Simulation summary

Crystal  System  Method  Remark  Result
OH-covered wurtzite CoO(0001) (5.7 bridging OH/nm²) as a model for the native oxide on Co  full inhibitor layer of bis(dimethylamino)dimethylsilane (bound by SiMe2(NMe2)2 + H* → SiC4H12N* + C2H7N), in-plane cell area 1.40 nm², areal density of 2.8 molecules/nm²  r2SCAN+rVV10  this method missed its lab check on layers' densities and losses; this form may be reached only by further steps  total reaction energy of the layer divided by its number of molecules -1.17 eV
Ir (111), bare  reaction Hf(NMe2)4 → Hf(NMe2)3* + NMe2* (Hf(NMe2)4 = tetrakis(dimethylamido)hafnium), 1.02 nm² supercell  RPBE//r2SCAN+rVV10  r2SCAN+rVV10 missed its lab check on barriers; crowded by its periodic images; the saddle may be that of another motion  activation energy from the adsorbed state 0.70 eV; apparent activation energy relative to the separated reactants 0.63 eV
Cu (111), bare  HfCl4 adsorbed on a full inhibitor layer of p-toluidine (bound by toluidine → C7H8N* + ½ H2; 4.0 per nm²), less one molecule per cell,, 1.48 nm² supercell  rev-vdW-DF2//r2SCAN+rVV10  not checked against measurements; it binds more strongly between the inhibitors  non-dissociative adsorption energy (negative if bound) -0.44 eV
Ru (10-10), bare  tetrakis(dimethylamido)hafnium adsorbed, 0.92 nm² supercell  rev-vdW-DF2//r2SCAN+rVV10  this method missed its lab check on desorption; crowded by its periodic images; its electronic state is in doubt; r2SCAN+rVV10's magnetism here may be an artefact  non-dissociative adsorption energy (negative if bound) -4.11 eV
W (110), bare  reaction HfCp(NMe2)3 → C11H22HfN3* + H* (by C-H scission; HfCp(NMe2)3 = (cyclopentadienyl)tris(dimethylamido)hafnium) at a full inhibitor layer of (dimethylamino)dimethyl(octyl)silane (bound by SiMe2(nOct)(NMe2) → SiC11H26N* + CH3*; 1.3 per nm²), less one molecule per cell,, 1.48 nm² surface unit cell, gas-phase pressure of 10 Pa  transition-state theory on rev-vdW-DF2//r2SCAN+rVV10  not checked against measurements; the inhibitors move aside, over an unknown barrier; with estimated vibrations  Arrhenius activation energy referenced to the adsorbed state at 250 °C 0.74 eV; decadic logarithm of the rate coefficient in s⁻¹ for reaction out of the adsorbed state at 250 °C 6.0; lg(k_rev/s⁻¹), T = 250 °C 2.0; log10 of the fraction of impinging molecules that react at 250 °C -0.3
non-crystalline Si3N4 with 4.3 surface NH2 and 4.3 surface NH per square nanometer  reaction N-H* + SiCl4 → N-SiCl3* + HCl, 1.16 nm² surface unit cell, gas-phase pressure of 10 Pa  transition-state theory on optB88-vdW//r2SCAN+rVV10  r2SCAN+rVV10 missed its lab check on sticking probabilities; a lower path may exist; an adduct forms first, over the path's highest saddle; its edge-sharing tetrahedra may be unusually reactive; one patch of a glass that a learned potential made; the slab has a lower form  log10 of the fraction of impinging molecules that react at 250 °C -1.7
amorphous MoO3 with 4.1 OH/nm² (model of the native oxide on Mo)  reaction Mo(PhEt)2 → Mo(PhEt)* + PhEt (Mo(PhEt)2 = bis(ethylbenzene)molybdenum), 1.46 nm² surface unit cell, gas-phase pressure of 10 Pa  transition-state theory on r2SCAN+rVV10  this method missed its lab check on sticking probabilities; a lower path may exist; an upper limit; from a constrained structure, not a true saddle; one patch of a glass that a learned potential made; the final products' energy is unknown; the product isn't quite the equation's; with estimated vibrations  base-10 logarithm of the per-site net rate in s⁻¹ at 150 °C, assuming no competing reactions -0.5; base-10 logarithm of the per-site net rate in s⁻¹ at 250 °C, assuming no competing reactions 2.0; base-10 logarithm of the per-site net rate in s⁻¹ at 350 °C, assuming no competing reactions 3.6; base-10 logarithm of the per-site net rate in s⁻¹ at 450 °C, assuming no competing reactions 4.0
bare TiN(100)  (ethylcyclopentadienyl)(pyrrolyl)ruthenium adsorbed on a full inhibitor layer of acetylacetone (enol) (bound by Hacac → C5H7O2* + ½ H2; 3.4 per nm²), less one molecule per cell,, 1.78 nm² cell  r2SCAN+rVV10  not checked against measurements  non-dissociative adsorption energy (negative if bound) -0.69 eV